Q: What does PBE give for rhombohedral SnSb2Te4 (space group R-3m)?
A: The magnetization M is 0.00 Bohr magnetons per atom.